{"formula": "the reaction RuH(PF3)* → Ru(PF3)* + H* on Al/Ru-terminated RuAl(110)", "xc": "optB88-vdW//rev-vdW-DF2", "remark": "the same calculation in rev-vdW-DF2 missed its lab check; a ligand is bound by another atom than usual; the barrier may be far too high, as the path may not begin at the reactant's lowest pose", "activation barrier relative to the adsorbed reactant [eV]": 0.53}
{"formula": "SiH2I2(a) → SiH2I(a) + I(a) on Si-terminated Mo3Si(110) predosed to a coverage of 14.8 F atoms/nm²", "case": "surface cell area 1.35 nm²", "xc": "RPBE//rev-vdW-DF2", "remark": "the surface itself rearranges; the layer rearranges into a lower form than its reference; an adsorbed state may be short-lived; it may split as it lands; the layer has a lower arrangement that the search missed; counts from the reactant's rearranged layer; the top may be too high, as its layer is in a higher form than the reactant's; may include a further rebuilding of the surface; only an estimate, as no saddle converged; the reactant is unbound in this method, so this means little", "activation barrier relative to the adsorbed reactant [eV]": 3.79}
{"formula": "CH3CH2I* → CH3CHI* + H* step on the (0001) facet of Ru precovered with 1.3 DMBD per nm²", "case": "1.59 nm² cell, dmbd: 2,3-dimethylbutadiene", "xc": "RPBE//rev-vdW-DF2", "remark": "only an estimate, as no saddle converged; further bonds break past the saddle; the top lies below the separated reactants or products", "activation barrier relative to the adsorbed reactant [eV]": 1.10, "transition-state energy relative to the separately adsorbed products [eV]": -0.57}
{"formula": "bond scission of adsorbed CH2CO that gives CHCO* and H* on copper (111)", "xc": "rev-vdW-DF2", "remark": "this method missed its lab check", "activation barrier relative to the adsorbed reactant [eV]": 0.94, "Ea,app (from the gas-phase reactant) [eV]": 0.55}
{"formula": "reaction Rh(EtCp)(chd)* → Rh(cyclo[C(CHCH3)CHCHCHCH])(chd)* + H* on Rh(211) precovered with 7.3 CO per nm²", "case": "1.78 nm² cell, chd: 1,3-cyclohexadiene", "xc": "optB88-vdW//rev-vdW-DF2", "remark": "the same calculation in rev-vdW-DF2 missed its lab check on clean surfaces' barriers", "activation barrier relative to the adsorbed reactant [eV]": 0.79, "Ea,app (from the gas-phase reactant) [eV]": -2.04}
{"formula": "Ni(CO)3(a) → Ni(CO)2(a) + CO(a) at the Al-terminated Ni2Al3(10-11) surface", "xc": "rev-vdW-DF2", "remark": "this method missed its lab check; a bond is so stretched that an adsorbate may be little more than its pieces", "activation barrier relative to the adsorbed reactant [eV]": 0.26}
{"formula": "reaction Ir(EtCp)(chd)* → Ir(EtCp)* + chd* on Ir(211) precovered with 7.7 NH per nm²", "case": "1.82 nm² cell, chd: 1,3-cyclohexadiene", "xc": "r2SCAN+rVV10//rev-vdW-DF2", "remark": "the same calculation in rev-vdW-DF2 missed its lab check on clean surfaces' barriers; an adsorbate's ring lies on the surface, and has nearly left its metal; the barrier may be too high, as the path starts above the reactants' lowest state", "activation barrier relative to the adsorbed reactant [eV]": 1.21}
{"formula": "reaction Sc(cyclo[C(CH2)CHCHCHCH])(MeCp)2* → Sc(MeCp)2* + cyclo[C(CH2)CHCHCHCH]* on Al/Sc-terminated Al3Sc(111)", "xc": "rev-vdW-DF2", "remark": "this method missed its lab check; a bond is so stretched that an adsorbate may be little more than its pieces; an adsorbate's ring lies on the surface, and has nearly left its metal; the surface itself rearranges", "activation barrier relative to the adsorbed reactant [eV]": 0.35}